DFT results

With ωB97M-V/SMD//B3LYP-D4, we obtain for the aqueous Al(OH)2(H2O)-OAl(OH)2(H2O) + HBr reaction (Al–O cleavage, Al2O3 cluster model) (3 further explicit waters, etchant at 1 mol/L, its parts already together, direct path with no adduct) (remark: this method missed its lab check; the metal has fewer neighbors than in many solids, so may react far more easily than its film; the metal may hold too few waters; ωB97M-V's barriers on metals are below measured ones; forms with a further bridge, which can be much lower, were left out) a free energy of activation ΔG_act (25 °C, max. rise from reactants or any prior minimum) of 64.5 kJ mol⁻¹ and a log10 of the Eyring rate constant per bond (s⁻¹) at 25 °C and 1 M preassociated etchant of 1.5.